First-principles data

As measured, Sb2O3 (phase not stated) has a band gap of 4.2 eV. At the r2SCANh level, Sb2O3 (space group C2/m) shows a computed band gap of 2.1 eV.

At the HSE level, CeNiAlGa3 (space group Cmcm) shows an E_f of -0.6 eV per atom.

According to r²SCAN, Pd₅Pt₂ (space group C2/m) (-1% equibiaxial strain in (001)) has a longest Pd bond length in the first coordination shell of 2.822 Å and an ε⊥ (normal to the (001) plane) of 1.446 %.

At the r²SCAN level, AgPd₅ (space group C2/m) (+1% equibiaxial strain in (001)) shows a longest Pd bond length in the first coordination shell of 2.851 Å and an ε⊥ (normal to the (001) plane) of -0.901 %.

According to MACE-MPA-0 (machine-learned potential), Au₅Cu₃ (space group P4/mmm) has a volume of 16 A^3/atom.

At the HSE06+D3 level, C6H9NO4S (space group P21/c) shows a shortest C nearest-neighbour distance of 1.078 Å and a longest C bond length in the first coordination shell of 1.395 Å.

According to r2SCAN+rVV10, Cl₄Re (space group Cmmm) (remark: doubtful: it relaxed to a cell whose proportions differ from the given one's by over 8%) has a net spin moment of 0.0 μB/atom.

At the PBEsol+DMFT level, MnPt2Al (space group Cmmm) (+2% biaxial strain in the (010) plane) (remark: not the ground state) shows a highest long-lived on-site d-electron moment in the paramagnetic (PM) phase of 3.776 Bohr magnetons and a largest unscreened (instantaneous) d-shell local moment of 3.892 Bohr magnetons.

At the HSE06+D3 level, Hf₂SSe₅Ti (space group P3m1) (+1% equibiaxial strain in (0001)) shows an ε⊥ (normal to the (0001) plane) of -0.408 %.

At the r2SCAN+D4 level, C₁₄H₁₂N₂Se₄ (space group P1̄) shows a volume of 11 A^3/atom.

According to GGA-PBEsol, Ba₇In₃O₂ (space group Cmmm) has a K0 of 34 GPa.

At the GGA-PBEsol level, In₄NiPd₂ (space group R3̄m) shows a computed band gap of 0.0 eV.

According to GGA-PBEsol, AsCsNa₂Se₄ (space group I4̄2m) has a volume of 31 A^3/atom.

According to GGA-PBEsol, Al2B6N5P3 (space group P3m1) (+2% uniaxial strain along [1-100]) has a computed band gap of 0.0 eV.

At the PET-OMat-S (machine-learned potential) level, SSe₃Zn₄ (space group Amm2) shows a volume of 23 A^3/atom.

According to GGA-PBEsol, Co₂Ti₅ (space group C2/c) (-1% [010] uniaxial strain) has a strain energy of -0.048 meV atom⁻¹ and a uniaxial stress (+ tensile, − compressive) of -0.637 GPa.